[rev-vdW-DF2] AlGa2Sb2As (C222_1): V/N = 28 Å³/atom
[DFT (LDA)] LaC2 (Fm-3m): density of states within about 0.2 eV of the Fermi energy = 0.892 states/eV per atom, Fermi velocity averaged over the Fermi surface = 5.061 10⁵ m/s
[DFT (PBEsol)] PbCuF6 (P-31c): computed E_gap = 0.0 eV
[DFT (r2SCAN)] Au3CuNi8 (P-6m2): ρ_calc = 12.19 g/cc, mean nearest-neighbour distance = 2.420 angstrom, cell length a = 4.205 angstrom, c-axis lattice parameter = 9.999 angstrom, mean bond length between the Cu site and its 11 nearest neighbours = 2.566 angstrom
[DFT (r2SCAN)] AlInZn3S6 (R3): V/N = 21 Å³/atom
[MACE-MPA-0 (machine-learned potential)] Rh7Sn3 (C2/m), -3% uniaxial strain along [010]: V/N = 16 Å³/atom
[DFT (r2SCAN)] Rh5Ta3 (Cmmm), -2.4% biaxial strain in the (010) plane (remark: doubtful): strain energy per atom = 22.90 meV atom⁻¹
[DFT (PBEsol)] CsAu2P (I41/amd): V/N = 35 Å³/atom
[DFT (r2SCAN)] Zr3TiSb4 (P-6m2), P-6m2 order with 50% unlike pairs: V/N = 24 Å³/atom
[hybrid DFT (HSE06)] Au2GdSi2 (P4/nmm): magnetic moment = 1.4 μB/atom
[hybrid DFT (HSE06)] TaTiO4 (P2/c) (remark: doubtful: it includes the strain energy of another functional's geometry): enthalpy of formation = -3.0 eV atom⁻¹
[DD-RSH-CAM] CuScSe2 (P3m1): computed E_gap = 1.7 eV